Computed values

wurtzite AlN doped with 16.7% Gd on the cation sites ((0001) epitaxial film, biaxial strain of +1%, alloy modelled by one Al40Gd8N48 SQS, spatially uniform P reversal passing through hexagonal BN-like layers) was studied in DFT (LDA), where its spontaneous polarization (half the charge switched along c) equals 116.6 μC/cm².
wurtzite GaN doped with 6.25% B on the cation sites (zero stress, one Ga45B3N48 SQS supercell, coherent switching path through the planar layered-hexagonal structure) was studied in DFT-r2SCAN, where its spontaneous polarization (half the charge switched along c) equals 136.9 μC/cm².
Within r²SCAN+rVV10, wurtzite ZnO doped with 16.7% Mg on the cation sites ((0001) epitaxial film, biaxial strain of -2%, alloy modelled by one Zn40Mg8O48 SQS, spatially uniform P reversal passing through hexagonal BN-like layers) is found to have a spontaneous polarization (half the charge switched along c) of 93.1 μC/cm², a mean travel of the anions relative to the cations of 1.367 Å and an effective charge of an anion over its travel of -1.95 e.
Within DFT-r2SCAN, wurtzite Al0.75Sc0.25N with Ga on 8.33% of the cation sites ((0001) film at -1% biaxial strain, one quasi-random Al32Sc12Ga4N48 cell, uniform polarization reversal through the layered hexagonal structure) is found to have a spontaneous polarization (half the charge switched along c) of 124.0 μC/cm².
Within DFT (LDA), wurtzite Ga0.75Sc0.25N doped with 4.17% Y on the cation sites (zero stress, one Ga34Sc12Y2N48 SQS supercell, coherent switching path through the planar layered-hexagonal structure) is found to have a spontaneous polarization (half the charge switched along c) of 119.4 μC/cm².
wurtzite GaN doped with Zn on 6.25% of cation sites and charge-compensated by vacancies on 2.08% of the N sites (zero stress, one Ga45Zn3N47 SQS supercell, coherent switching path through the planar layered-hexagonal structure) was studied in DFT-r2SCAN, where its spontaneous polarization (half the charge switched along c) equals 130.1 μC/cm².
Within r²SCAN+rVV10, wurtzite AlN doped with 25% Sc on the cation sites ((0001) epitaxial film, biaxial strain of 0%, alloy modelled by one Al36Sc12N48 SQS, spatially uniform P reversal passing through hexagonal BN-like layers) is found to have a spontaneous polarization (half the charge switched along c) of 116.9 μC/cm², a mean travel of the anions relative to the cations of 1.090 Å and an effective charge of an anion over its travel of -3.00 e.
wurtzite AlN with Sc on 41.7% of the cation sites, with the dopants filling adjacent basal planes in turn (stress-free, Al28Sc20N48 cell, uniform polarization reversal through the layered hexagonal structure) was studied in DFT (LDA), where its spontaneous polarization (half the charge switched along c) equals 114.6 μC/cm².
wurtzite Al0.83Sc0.17N doped with 8.33% Ga on the cation sites (zero stress, one Al36Sc8Ga4N48 SQS supercell, coherent switching path through the planar layered-hexagonal structure) was studied in DFT (LDA), where its spontaneous polarization (half the charge switched along c) equals 125.0 μC/cm².
Within DFT-PBEsol, wurtzite GaN doped with 33.3% Sc on the cation sites ((0001) epitaxial film, biaxial strain of +1%, alloy modelled by one Ga32Sc16N48 SQS, spatially uniform P reversal passing through hexagonal BN-like layers) is found to have a spontaneous polarization (half the charge switched along c) of 111.4 μC/cm².
Within r²SCAN+rVV10, wurtzite GaN doped with Zn on 18.8% of cation sites and charge-compensated by vacancies on 6.25% of the N sites (zero stress, one Ga39Zn9N45 SQS supercell, coherent switching path through the planar layered-hexagonal structure) is found to have a spontaneous polarization (half the charge switched along c) of 119.6 μC/cm², a mean travel of the anions relative to the cations of 1.255 Å and an effective charge of an anion over its travel of -2.95 e.
Within DFT-r2SCAN, wurtzite AlN with Ga on 66.7% of the cation sites (stress-free, one quasi-random Ga32Al16N48 cell, uniform polarization reversal through the layered hexagonal structure) is found to have a spontaneous polarization (half the charge switched along c) of 134.7 μC/cm².
Within r²SCAN+rVV10, wurtzite AlN doped with 12.5% B on the cation sites (zero stress, one Al42B6N48 SQS supercell, coherent switching path through the planar layered-hexagonal structure) is found to have a spontaneous polarization (half the charge switched along c) of 141.5 μC/cm², a mean travel of the anions relative to the cations of 1.160 Å and an effective charge of an anion over its travel of -2.97 e.
wurtzite AlN doped with 33.3% Gd on the cation sites (zero stress, one Al32Gd16N48 SQS supercell, coherent switching path through the planar layered-hexagonal structure) was studied in DFT-PBEsol, where its spontaneous polarization (half the charge switched along c) equals 107.0 μC/cm².